With r²SCAN, we obtain for SrFeCuAs2 (space group I-4m2, No. 119) a largest spin moment within a sphere of 3.04 μB.

Calculations on InVF2 (space group R-3m, No. 166) with r2SCAN+U+rVV10 yield a largest spin moment within a sphere of 2.27 μB.

With r²SCAN, we obtain for NiIrSe6 (space group P-1, No. 2) a largest spin moment within a sphere of 0.17 μB.

With r²SCAN, we obtain for Ti5Ga3O (space group P6_3/mcm, No. 193) a largest spin moment within a sphere of 0.38 μB.

With r²SCAN, we obtain for NaCr3S5 (space group C2/m, No. 12) a largest spin moment within a sphere of 2.76 μB.

Calculations on Sr3AgO4 (space group P4/mmm) with r²SCAN yield a largest spin moment within a sphere of 0.43 μB.

With r2SCAN+rVV10, we obtain for Fr2MnVS4 (space group C2/c, No. 15) a largest spin moment within a sphere of 3.86 μB.

Calculations on La3Fe8B6 (space group Fmmm, No. 69) with r²SCAN yield a largest spin moment within a sphere of 2.39 μB.